{"formula": "C₈H₁₂S₄", "sg": "P-1, #2", "xc": "TASK", "theoretical bandgap energy [eV]": 2.11}
{"formula": "BaPbTiNbO6", "sg": "I4/mmm", "case": "at 3 GPa", "xc": "PBEsol", "mean atomic volume [Å³ per atom]": 12.6}
{"formula": "Cl₆K₂NaU", "sg": "Fm-3m, #225", "xc": "PBEsol+U", "largest on-site spin moment [μB]": 2.639}
{"formula": "C12F8N4S2", "sg": "C2/m", "xc": "PBE0", "theoretical minimum vertical band gap [eV]": 2.178}
{"formula": "Cd₂MgTe₃", "sg": "Cm, #8", "case": "cell parameters taken from MgZn₂Te₃", "xc": "PET-MAD-S 1.6 (machine-learned potential)", "compression modulus [GPa]": 69}
{"formula": "PtRu₃", "sg": "I4/mmm, #139", "xc": "PBEsol+DMFT", "highest long-lived on-site d-electron moment in the paramagnetic (PM) phase [μB]": 0.139, "maximum equal-time d-shell moment [μB]": 1.592, "quasiparticle mass renormalisation": 1.208}
{"formula": "PbTa₂", "sg": "I4/mmm, #139", "xc": "r2SCAN", "Debye temperature ΘD from the average sound velocity [K]": 274.7}
{"formula": "AlMg₅Ni₆", "sg": "Immm, #71", "xc": "r2SCAN+rVV10", "density of electronic states g(E) within roughly 0.4 eV on either side of the Fermi level [states/eV per atom]": 0.500}
{"formula": "gamma′-trinickel aluminide", "sg": "Pm-3m, #221", "case": "-0.8% uniaxial deformation along [111]", "xc": "vdW-DF2", "mean atomic volume [Å³ per atom]": 12.0}
{"formula": "AuCo₂Sn", "sg": "P4/mmm, #123", "xc": "r2SCAN", "remark": "doubtful: it relaxed to a cell whose proportions differ from the given one's by over 8%", "magnetic moment [μ_B/atom]": 0.78}
{"formula": "CoSmY", "sg": "Immm, #71", "case": "(100) plane strained biaxially by +1%", "xc": "MACE-MPA-0 (machine-learned potential)", "mean atomic volume [Å³ per atom]": 25.5}
{"formula": "Co₂GeMg₂", "sg": "P4/mbm, #127", "xc": "LDA", "remark": "doubtful", "magnetic moment [μ_B/atom]": 0.00}